r2SCAN meta-GGA gives Br replacing O (Br(O)) in monoclinic hafnium dioxide (O site with 3 Hf ligands, mean bond length 2.08 Å, net spin moment 1 μB when the charge is +4 and 0 μB when it is +3) (remark: it has rearranged away from the named sites; one charge is never the lowest (negative U); one charge would lose its carrier to a band; the host also self-traps holes; from an extrapolated curve; such barriers missed their lab check, and real ones can be far lower) a Marcus capture barrier (hole capture at charge +3) of 0.57 eV.

DD-r²SCAN predicts that Be on Si's site in diamond cubic Si [Fd-3m] (net spin 1 μB at charge -1 and 0 μB at charge -2) (remark: from an extrapolated curve; such barriers missed their lab check, and real ones can be far lower) has a Marcus capture barrier (electron capture at charge -1) of 0.80 eV and a Marcus capture barrier (hole capture at charge -2) of 0.21 eV.

HSE06 hybrid DFT gives Be replacing In (Be(In)) in bixbyite indium sesquioxide [Ia-3] (In site with 6 O ligands, mean bond length 2.19 Å, net spin moment 1 μB when the charge is 0 and 0 μB when it is -1) (remark: the same atoms are lower as another defect; the carrier changes its orbital on the way; the host also self-traps holes; such barriers missed their lab check, and real ones can be far lower) a Marcus capture barrier (hole capture at charge -1) of 0.00 eV.

HISS gives Na on Ga's site in wurtzite GaN [P63mc] (net spin 2 μB at charge 0 and 1 μB at charge -1) (remark: such barriers missed their lab check, and real ones can be far lower) a Marcus capture barrier (electron capture at charge 0) of 1.55 eV and a Marcus capture barrier (hole capture at charge -1) of 0.10 eV.

DD-r²SCAN gives Ag replacing Ti (Ag(Ti)) in rutile (titanium(IV) oxide) (overall spin moment 0 μB when the defect charge is -1, 1 μB when it is -2, metastable arrangement when it is -2) (remark: the spin is unsure; a lower electronic state was found; depends on the cell's size; such barriers missed their lab check, and real ones can be far lower) a Marcus capture barrier (electron capture at charge -1) of 0.39 eV.

r2SCAN meta-GGA gives Pd replacing Si (Pd(Si)) in low quartz (silicon(IV) oxide) (overall spin moment 1 μB when the defect charge is -1, 0 μB when it is -2, metastable arrangement when it is -2) (remark: a lower electronic state was found; one vibration describes it poorly; a lower state was found; such barriers missed their lab check, and real ones can be far lower) a Marcus capture barrier (hole capture at charge -2) of 2.28 eV.

DD-r²SCAN gives Se replacing N (Se(N)) in β-trisilicon tetranitride [P63/m] (at the N site with 3 Si neighbors (average distance 1.74 Å), spin moment 0 μB in the -1 charge state and 1 μB in the -2 charge state, with the -1 charge state in a metastable structure) (remark: it has rearranged away from the named sites; one charge is never the lowest (negative U); such barriers missed their lab check, and real ones can be far lower) a Marcus capture barrier (electron capture at charge -1) of 0.16 eV.

HISS predicts that Ag replacing Si (Ag(Si)) in 4H-carborundum (at the h site of Si, total magnetic moment 3 μ_B for q = 0 and 2 μ_B for q = -1) (remark: the spin is unsure; such barriers missed their lab check, and real ones can be far lower) has a Marcus capture barrier (electron capture at charge 0) of 2.19 eV, a classical capture barrier from the configuration-coordinate curves (hole capture at charge -1) of 2.24 eV and a Marcus capture barrier (hole capture at charge -1) of 1.93 eV.

HISS gives As on O's site in β-Ga2O3 [C2/m] (on the O site with 3 Ga neighbours at a mean 1.87 Å, net spin 0 μB at charge +1 and 1 μB at charge 0, in a metastable form at charge 0) (remark: one charge is never the lowest (negative U); the host also self-traps holes; from an extrapolated curve; such barriers missed their lab check, and real ones can be far lower) a Marcus capture barrier (hole capture at charge 0) of 0.75 eV.

r2SCAN meta-GGA gives Cd replacing Al (Cd(Al)) in wurtzite aluminium nitride (spin-polarized, total moment 1 μB at charge state 0 and 0 μB at charge state -1) (remark: such barriers missed their lab check, and real ones can be far lower) a Marcus capture barrier (hole capture at charge -1) of 0.02 eV.